Computed values

rhombohedral ordered ZnSn0.5Si0.5O3 in #146, biaxially strained by +2.4% in the (0001) plane, cell otherwise fixed by PET-MAD-S 1.6 (machine-learned potential) => ΔE vs. the undeformed cell 17.41 meV per atom, average in-plane stress (σxx + σyy)/2 (tensile > 0) 10.81 GPa
orthorhombic C1 N3 Nb3 V1 in #25, +1% axial strain in the [010] direction by PET-OMAD-S (machine-learned potential) => ΔE vs. the undeformed cell 1.632 meV per atom, stress along the uniaxial loading direction (positive for tension) 5.016 GPa
tetragonal ordered Mg0.5Zn0.5O in #115, strained +1.8% in shear between [110] and [001] by rigid-ion Morse (force field) => ΔE vs. the undeformed cell 0.752 meV per atom, shear stress 1.121 GPa
Os in P63/mmc, +1% uniaxial strain along [11-20] by PET-OMat-S (machine-learned potential) => ΔE vs. the undeformed cell 2.514 meV per atom, stress along the uniaxial loading direction (positive for tension) 5.449 GPa
Hf3N2O3 in Cmcm, -0.75% uniaxial strain along [100] by PET-MAD-S 1.6 (machine-learned potential) => ΔE vs. the undeformed cell 0.596 meV per atom, stress along the uniaxial loading direction (positive for tension) -1.741 GPa
Cd2SeTe in R3m, -1.5% biaxial strain in the (0001) plane by vdW-DF2 => ΔE vs. the undeformed cell 2.914 meV per atom, average in-plane stress (σxx + σyy)/2 (tensile > 0) -0.874 GPa
Mg2Zn4SSe5 in P3m1, +0.8% biaxial strain in the (0001) plane by DFT (LDA) => ΔE vs. the undeformed cell 1.020 meV per atom, average in-plane stress (σxx + σyy)/2 (tensile > 0) 0.875 GPa
Ba2CaAs2 in Cmc21, +3.6% biaxial strain in the (001) plane by DFT-PBEsol (remark: doubtful) => ΔE vs. the undeformed cell 14.07 meV per atom
rhombohedral C5 Hf4 W1 in #166, -1% isotropic strain within the (0001) plane by MACE-MPA-0 (machine-learned potential) => ΔE vs. the undeformed cell 4.652 meV per atom, average in-plane stress (σxx + σyy)/2 (tensile > 0) -6.243 GPa
Ti2Pt3Se10 in P-3m1, +1.2% biaxial strain in the (0001) plane by PBE+D3(BJ) => ΔE vs. the undeformed cell 2.874 meV per atom, average in-plane stress (σxx + σyy)/2 (tensile > 0) 1.872 GPa
rhombohedral Al1 Bi2 O6 Ti1 in #146, strained +2.25% in shear between [11-20] and [0001] by PET-OMat-S (machine-learned potential) => ΔE vs. the undeformed cell 0.866 meV per atom, shear stress 1.007 GPa
orthorhombic Fe1 Ni2 Pt1 in #51, +1.2% axial strain in the [100] direction by EAM (force field) => ΔE vs. the undeformed cell 0.655 meV per atom, stress along the uniaxial loading direction (positive for tension) 1.446 GPa
BaS2 in C2/c, +2% biaxial strain in the (001) plane by DFT-PBEsol => ΔE vs. the undeformed cell 3.492 meV per atom, average in-plane stress (σxx + σyy)/2 (tensile > 0) 1.014 GPa
orthorhombic tridymite (silicon(IV) oxide) in #20, +1.5% isotropic strain within the (001) plane by DFT-PBEsol => ΔE vs. the undeformed cell 0.859 meV per atom, average in-plane stress (σxx + σyy)/2 (tensile > 0) 0.928 GPa
rhombohedral elemental antimony in #166, +2.4% axial strain along [0001] at fixed cross-section by DFT-PBE => ΔE vs. the undeformed cell 1.313 meV per atom, stress along the uniaxial loading direction (positive for tension) 0.771 GPa
trigonal Al1 Ga5 P6 in #156, strained +2.25% in shear between [0001] and [1-100] by DFT-PBEsol => ΔE vs. the undeformed cell 1.452 meV per atom, shear stress 1.016 GPa